Computed values

PBEsol on r²SCAN geometries gives Re_i in amorphous Ta₄₀W₃₅Si₂₅ (inserted into the largest voids, then relaxed, average over sites) (remark: not checked against measurements; a learned potential made the glass; the glass settled further at some sites) a dissolution energy relative to bulk Re of 0.78 eV. r2SCAN predicts that an O atom (bonded to 2 In and 2 Zn; 3.65 Å from the defect) at interstitial H (charge +1; as a hydroxyl; nearest metals Zn at 2.5 Å, Zn at 2.5 Å, In at 2.6 Å, Zn at 2.9 Å and Zn at 2.9 Å) in indium zinc oxide (amorphous, 1 In per 1 Zn) (remark: such values missed their lab check; a learned potential made the glass; the sign means little, as η is near 1) has an oxygen-17 quadrupolar coupling C_Q of 2.53 MHz and an asymmetry parameter η of the electric field gradient tensor of 0.97. rev-vdW-DF2 predicts that an ordered monolayer of the carboxylic acid C5H10O2 (R-COOH → RCOO* + H*, R = butyl, H* on a surface anion) on uncoated beta-Ga₂O₃(010) (remark: not checked against measurements; the uncoated surface has a lower, rebuilt form; a small difference, which magnifies errors) has a reaction energy ΔEr per molecule inserted into the monolayer (from 1.46 to 2.91 molecules/nm², negative if downhill) of -2.3 eV and a reaction energy ΔEr per molecule inserted into the monolayer (from 2.91 to 4.37 molecules/nm², negative if downhill) of -2.1 eV. PBEsol ΔSCF on r²SCAN+rVV10 geometries gives a C atom (bonded to H and 2 C; one of 3 alike) of intact adsorbed MgCp2 on F-terminated m-HfO₂(-111) (18.3 F nm⁻²) (adsorption density 0.76 nm⁻²) (remark: not checked against measurements; the surface is metastable, as it has a lower form; partly dissociated, with a bond stretched by over 18%; a bond of the surface opens; less sure, as electrons probably drifted into a level that the hole pulls down) a shift in carbon 1s binding energy from that of carbon bonded to H, 2 C and Mg in gaseous bis(cyclopentadienyl)magnesium of 0.90 eV. LC-ωPBE-D3(BJ)/SMD//B3LYP-D4 gives the aqueous-phase reaction Si(OSiH₃)(OH)₂-OH + OH⁻ breaking the Si-O bond (cluster model of SiO₂) (3 additional explicit water molecules, 1 M etchant, associative mechanism) (remark: this method missed its lab check) a Gibbs free energy of the reactant complex relative to the separated reactants at 25 °C of -11.8 kJ mol⁻¹, a ΔG of TS1 for Si-O bond formation at 25 °C with respect to the separate reactants of 44.2 kJ mol⁻¹, a ΔG of the adduct intermediate with respect to the separate reactants at 25 °C of 12.2 kJ mol⁻¹, a Gibbs free energy of TS2 (Si–O bond cleavage with H transfer) relative to the separated reactants at 25 °C of 46.5 kJ mol⁻¹ and a ΔGPC relative to isolated reactants (T = 25 °C) of -11.8 kJ mol⁻¹. r²SCAN on HSE06 geometries gives a Zr_Si-Naᵢ pair in α-quartz SiO₂ (charge 0, spin 1/2, about C1 symmetry, nucleus: Si with 4 O at 1.58 to 1.63 Å, 3.32 Å from the atom with the most spin) (remark: this charge is never the stable one) a site spin magnetisation (Voronoi-cell integration) of 0.001 electrons. r²SCAN+rVV10 predicts that a surface Cu atom (bonded to H and 8 Cu; level with the adsorbate-free surface's top heavy atom) beside reacted SiH3(NiPr2) (split into C6H16NSi (on Cu) and H (on Cu)) on bare (100)-oriented copper surface (adsorption density 0.99 nm⁻²) (remark: other products may be lower) has a length of the Cu–H bond of 1.64 Å, a d_min(Cu–Cu) of 2.50 Å and a longest Cu–Cu bond of 2.55 Å. r²SCAN+rVV10 predicts that ZnEt2 adsorbed on bare GaSb(110) (coverage 0.63 per nm², intact) (remark: at best metastable, as a reacted form is lower in r2SCAN+rVV10) has a d_min(Zn_ads-Sb_surf) of 2.81 Å, a d_min(Zn_ads-Ga_surf) of 2.54 Å, a d_min(C_ads-Ga_surf) of 2.21 Å and a largest Δd(Zn-C) on adsorption of 0.259 Å. HSE06 gives the Si_Hf defect in ordered Hf₀.₅Zr₀.₅O₂ (space group Pc) (N↑ − N↓ equivalent to 1 μB at q = +1 and 0 μB at q = 0) (remark: it has rearranged away from the named sites; the host also self-traps holes; such energies were too low in their lab check) an optical ionization energy (vertical) for hole detrapping from charge +1 of 2.64 eV. HSE06 gives O interstitial (O_i) near the interface, o-Hf₀.₅Zr₀.₅O₂(100) on a-Al₂O₃ (d = 4.4 Å from interface 1 into a-Al₂O₃, bonding: 3 Al (q = 0), 3 Al (q = -2)) (remark: one site in one model; the defect moves or rebonds away from this site; not converged with the cell's size; its depth differs with its charge; this method missed its lab check; includes rebonding) a ΔQ (0/-2) of 21.3 amu^½ Å. HISS gives V_O in a-In-Si-Zn-O (In:Si:Zn = 3:1:2) (averaged over sites, Fermi level at EC, chemical potential from ½O₂) (remark: a learned potential made the glass; not checked against measurements; some of its traps are shallow in r2SCAN, and may ionise in a larger cell) a ΔEf (charge 0) of 3.83 eV. DD-PBE0 on HSE06 geometries gives F on O's site next to Ga on Al's site in alpha-Al2O3 (space group R-3c) (charge 0, spin 1/2, about C1 symmetry) (remark: this charge is never the stable one) a N↑ − N↓ summed over all Al atoms of 0.02 electrons, a N↑ − N↓ summed over all F atoms of 0.12 electrons, a N↑ − N↓ summed over all Ga atoms of 0.48 electrons and a N↑ − N↓ summed over all O atoms of 0.38 electrons. r²SCAN+rVV10 gives Si₂Cl₆ adsorption on OH- and H-covered Ge(100)-2×1, one OH and one H per dimer, all OH on the same side of the row (adsorbed as the whole molecule, 0.78 per square nanometre) (remark: partly dissociated, with a bond stretched by over 18%) a total Bader charge summed over the adsorbate atoms, net of nuclear charge of 0.02 e and a vacuum-level change caused by the adsorbate of 0.70 eV. DD-RSH-CAM gives the Ce_Si defect in tetragonal ordered Ge₀.₂₅Si₀.₇₅ (space group P-4m2) (ordered alloy, Wyckoff 2g, site coordination 2 Si + 2 Ge, d_avg = 2.38 Å) a shortest Ce–Si bond length, q = +1 of 2.78 Å, a Ce off-site displacement, q = +1 of 1.07 Å, a shortest Ce–Si bond length, q = 0 of 2.79 Å, a Ce off-site displacement, q = 0 of 1.11 Å, a shortest Ce–Si bond length, q = -1 of 2.82 Å and a Ce off-site displacement, q = -1 of 1.12 Å. rev-vdW-DF2 gives the band of the rock of CH3 bonded to C (mixed with the rock of CH3 bonded to N; rock of CH2 bonded to C and N; the highest in wavenumber of 3 such; 2 modes per cell) at the reacting site after the step Hf(NEtMe)4 → Hf(NEtMe)3* + NEtMe* on bare beta-Si₃N₄ (0001) (1.5 nm² supercell) (remark: such values missed their lab check in r2SCAN+rVV10; the product may have lower forms) an intensity-weighted harmonic frequency ΣI_iω_i/ΣI_i of 1184 cm^-1. r2SCAN gives a suspended 1.25 nm diameter [2-1-10]-oriented nanowire of hexagonal Re (space group P6₃/mmc) (periodic cell containing 23 atoms) a fraction of bulk bonds broken in the ideal cut (bond cutoff 3.29 Å) of 20 % and a fraction of undercoordinated atoms in the ideal bulk-cut structure of 61 %. HSE06 on r²SCAN+rVV10 geometries gives the polar Pca2₁ phase of ZrO₂ with 6.25 cat.% La and compensating vacancies on 1.56% of O sites ((111)-oriented film at 0% epitaxial strain, biaxial, one Zr₃₀La₂O₆₃ special quasirandom structure, uniform switching through the Pbcm phase, oxygen ions passing through the cation planes) a calculated bandgap (at the transition state) of 4.87 eV. DD-PBE0 on HSE06 geometries gives a Cl_C-Ti_Si pair in 4H-SiC (4H polytype, charge -1, spin 1, on the quasi-cubic site of C and the quasi-cubic site of Si, about Cs symmetry, nucleus: Si with 4 C at 1.82 to 1.94 Å, 2.69 Å from the atom with the most spin, mean of 2 alike) (remark: the isotropic part lacks core polarization) an isotropic ²⁹Si hyperfine parameter A_iso of -9.45 MHz and a silicon-29 dipolar hyperfine coupling constant (A∥ − A_iso)/2 of -0.36 MHz. RPBE gives Si diffusion along the Σ11 (332)[1-10] symmetric tilt grain boundary in bcc W (remark: the same calculation in r2SCAN missed its lab check) a relative energy of substitutional Si, referenced to the most stable Si state there of 0.00 eV, a substitutional silicon–tungsten vacancy pair energy relative to the most stable silicon state there of 1.29 eV and a ΔE of the Si interstitial or interstitialcy vs. the most stable Si configuration there of 0.50 eV. r²SCAN+rVV10 gives the reaction B-O + HCl → B-Cl + H-O of one molecule with one B-O bond in Si₃₀B₈O₇₂ glass (a borosilicate with cation ratio B:Si = 4:15) (unreacted molecule beside a typical bond of length 1.36 Å, where the B under attack has 3 O neighbors and the departing O has 1 B and 1 Si, at 143° to the bond) (remark: the glass is a bond-switching model) a B–O distance for the scissile bond (attacked to departing atom) of 1.36 Å, a d(B–Cl) between the attacked atom and the Cl from the molecule of 3.00 Å, a distance between the Cl of the molecule and the transferred H of 1.29 Å and a r(leaving O···transferred H) of 3.03 Å. PBEsol (partly with r²SCAN force constants) + T-matrix gives the Au_In defect in InP (charge q = 0, 2S = 2) (remark: not checked against measurements; leaves out scattering by the defect's spin or reorientation; from a small supercell, whose images affect the defect strongly; sensitive to a small gap between the defect's levels) a ν_res, lowest resonant scattering frequency of phonons, sharp or broad, from phase shifts of 1.2 THz. RPBE gives a stepped V(110) surface with a single Al adatom at a close-packed step (remark: the same calculation in r2SCAN+rVV10 missed its lab check on metal adatoms; the program warned about an electronic state) an E_ads at the step foot (vs. free atom, negative = bound) of -3.961 eV. r²SCAN with HSE06 band edges predicts that the S_O defect in orthorhombic PbZrO₃ (4f site, 2 × Zr at mean 2.05 Å) (remark: a charge may not be stable; a lower state may be missing; a further charge may be stable) has a minimum stable charge q_min of -2 e. PBEsol ΔSCF on HSE06 geometries predicts that a Hf atom (bonded to 5 O at 1.98 to 2.26 Å and 1 Hf at 3.23 Å; 1.8 Å from the defect's centre; 1.6 Å into the monoclinic HfO2 from the interface) at an O vacancy (charge 0; 0.8 Å into the monoclinic HfO2 from the interface) in a stack of monoclinic-phase (001) HfO₂ on top of a-SiO₂ (remark: atoms' shifts narrowly missed their lab check; one small model of the interface; the frozen core made Hf's shifts 21% too large in test molecules) has a XPS binding-energy shift of Hf 4f from the same atom's defect-free value of 0.01 eV, a Hf 4f ΔBE, initial-state part (with defect minus without, same atom) of 0.32 eV and a final-state component of the Hf 4f CLS vs. the same atom in the defect-free cell of -0.31 eV.